[DFT (r2SCAN)] amorphous InGaZnO4 (a-InGaZnO4), O atom (bonded to 1 In, 1 Ga and 1 Zn; to 3 In, 1 Ga and 1 Zn without the defect; 2.39 Å from the defect) at an O vacancy (charge +2; the missing O was bonded to 2 In and 1 Zn; nearest metals Zn at 2.1 Å, In at 2.2 Å, In at 2.4 Å, Ga at 3.1 Å and Ga at 3.4 Å) (remark: such values missed their lab check; a learned potential made the glass): ¹⁷O quadrupolar coupling constant C_Q = 3.12 MHz, quadrupole asymmetry parameter η = 0.69
[LAK on r²SCAN geometries] amorphous In-Ga-Zn oxide (In:Ga:Zn = 1:3:6), O atom (bonded to 4 Zn; 3.78 Å from the defect) at interstitial H (charge +1; as a hydroxyl; nearest metals Zn at 2.4 Å, Zn at 2.5 Å, Zn at 2.7 Å, Ga at 2.9 Å and In at 2.9 Å) (remark: such values missed their lab check; a learned potential made the glass): ¹⁷O quadrupolar coupling constant C_Q = 1.59 MHz
[HSE06 on r²SCAN geometries] amorphous In-Ga-Zn oxide (In:Ga:Zn = 3:1:1), O atom (bonded to 3 In and 1 Zn; 3.68 Å from the defect) at an O vacancy (charge +2; the missing O was bonded to 2 In and 2 Zn; nearest metals Zn at 2.2 Å, In at 2.4 Å, In at 2.5 Å, Zn at 2.7 Å and Ga at 3.4 Å) (remark: such values missed their lab check; a learned potential made the glass): ¹⁷O quadrupolar coupling constant C_Q = -3.30 MHz
[HSE06 on r²SCAN geometries] amorphous In-Ga-Zn oxide (In:Ga:Zn = 2:1:1), O atom (bonded to 2 In and 1 Zn; to 3 In and 1 Zn without the defect; 2.78 Å from the defect) at an O vacancy holding one H (charge -1; as H on metal; the missing O was bonded to 3 In and 1 Zn; nearest metals Ga at 1.6 Å, In at 1.7 Å, In at 2.4 Å, Zn at 3.0 Å and In at 3.6 Å) (remark: such values missed their lab check; a learned potential made the glass; metals trap two of the electrons, and in HSE06 such forms are almost never as stable as charge +1): ¹⁷O quadrupolar coupling constant C_Q = 4.94 MHz